crystal & case & functional & work function [eV] \\
\hline
Ir2CoZn & slab cut parallel to the (100) plane, slab thickness of about 9 Å & vdW-DF-C09 & 4.96 \\
(001) B19 MoRh surface & 14.3 Å thin film & HSE06 & 4.76 \\